Computed values

orthorhombic CuCd$_{2}$MgO$_{4}$ (Cmmm, no. 65) by HSE06 (remark: doubtful) => direction-averaged hole mass m$_{h}$ (harmonic mean) 0.737 m₀
Pb4O2SBr2 (C2/m) by rVV10 => direction-averaged hole mass m$_{h}$ (harmonic mean) 1.362 m₀
rhombohedral LiK$_{5}$As$_{2}$ (R$\bar{3}$m, no. 166) by WC (remark: doubtful) => direction-averaged hole mass m$_{h}$ (harmonic mean) 2.032 m₀
orthorhombic TiMg$_{2}$SiN$_{4}$ (Pmn2$_{1}$, no. 31) by PBEsol => direction-averaged hole mass m$_{h}$ (harmonic mean) 1.313 m₀